tetragonal HfMn3Pd12 (P4/mmm) | DFT (r2SCAN) | energy of formation -0.50 eV/atom
Nb6MoSn (Pm-3) | DFT (r2SCAN) | energy of formation -0.13 eV/atom
monoclinic CdPuF5 (C2/c) | r2SCAN+U | energy of formation -3.37 eV/atom
orthorhombic KAuThTe3 (Cmcm) | r2SCAN+rVV10 | energy of formation -1.15 eV/atom
tetragonal Sc2NiGa8 (P4/mmm) | DFT (r2SCAN) | energy of formation -0.49 eV/atom
rhombohedral KIn(CO3)2 (R-3) | DFT (r2SCAN) | energy of formation -1.74 eV/atom
tetragonal Ta2NbB2 (P4/mbm) | DFT (r2SCAN) | energy of formation -0.73 eV/atom
monoclinic C11H7N5 (Cc) | r2SCAN+rVV10 | energy of formation 0.11 eV/atom
K2LiBe2F7 (P-421m) | DFT (r2SCAN) | energy of formation -3.36 eV/atom
Au4In3Sn2Sb (P3m1) | DFT (r2SCAN) | energy of formation -0.17 eV/atom
monoclinic Cs2TlBiCl6 (P21/c) | r2SCAN+rVV10 | energy of formation -1.73 eV/atom
W2Zn9Ga3 (P-3m1) | DFT (r2SCAN) | energy of formation -0.04 eV/atom
cubic MgCr5Se8 (F-43m) | DFT (r2SCAN) | energy of formation -0.90 eV/atom
orthorhombic Ag5BiSe4 (Immm) | DFT (r2SCAN) | energy of formation -0.14 eV/atom
monoclinic AgCuO2 (P2/m) | DFT (r2SCAN) | energy of formation -0.47 eV/atom
Pd4Pt4Ag (I4/mmm) | DFT (r2SCAN) | energy of formation -0.02 eV/atom
tetragonal UGeO4 (I41/amd) | r2SCAN+U | energy of formation -2.80 eV/atom
Rb2Bi2US6 (C2/m) | r2SCAN+rVV10 | energy of formation -1.17 eV/atom
monoclinic Ba2Ca3Pt4 (P21/c) | DFT (r2SCAN) | energy of formation -0.92 eV/atom
Cs2RbMg3H9 (R-3m) | DFT (r2SCAN) | energy of formation -0.33 eV/atom
monoclinic La2IrGa2 (C2/m) | DFT (r2SCAN) | energy of formation -0.78 eV/atom
La5Ir2AgIn2 (P4/mbm) | DFT (r2SCAN) | energy of formation -0.61 eV/atom
Sc2RuSnC (P4/mmm) | DFT (r2SCAN) | energy of formation -0.58 eV/atom
orthorhombic Cs2NaTlAs2 (Ibam) | r2SCAN+rVV10 | energy of formation -0.55 eV/atom